Computed values

crystal & symmetry & case & functional & remark & surface formation energy [J m⁻²] \\
\hline
α-cadmium chromate & - & (010) facet, spin polarisation off & DFT-r2SCAN & - & 0.54 \\
olivine-type Ca₂SnS₄ & - & (210) facet & r2SCAN+rVV10 & - & 0.73 \\
FeCoAl₂ & P4/mmm, No. 123 & (101) facet & DFT-r2SCAN & - & 2.37 \\
Fe₂Pt & Fd-3m, No. 227 & (211) facet & DFT-r2SCAN & - & 2.11 \\
Bi₂Po₃ & R-3m, No. 166 & (0001) facet & r2SCAN+rVV10 & - & 0.20 \\
SrCu₆As₄ & I4/mmm, No. 139 & (104) facet & DFT-r2SCAN & - & 0.57 \\
LuIrPtSi2 & P4/nmm & (001) surface & DFT-r2SCAN & - & 1.91 \\
Sr₅CaO₆ & C2/m, No. 12 & (131) facet & DFT-r2SCAN & - & 0.63 \\
Ta7Fe6 & R-3m & (11-20) surface & DFT-r2SCAN & - & 2.89 \\
Ba₃Ta₅O₁₅ & P4/mbm, No. 127 & (210) facet & DFT-r2SCAN & - & 1.24 \\
LiSb₃O₄Cl₂ & Amm2, No. 38 & (104) facet & r2SCAN+rVV10 & - & 0.52 \\
Sm₂CuS & Cmcm, No. 63 & (010) facet & r2SCAN+rVV10 & - & 0.95 \\
Ni₂Ta₈O₁₅ & C2/c, No. 15 & (101) facet & DFT-r2SCAN & may be polar & 1.04 \\
AuGa₂ & Fm-3m, No. 225 & (110) facet & DFT-r2SCAN & - & 0.82 \\
ThAu₂Cd & Fm-3m, No. 225 & (211) facet & DFT-r2SCAN & - & 1.15 \\
La5Ag3 & I4/mcm & (102) surface & DFT-r2SCAN & - & 0.78 \\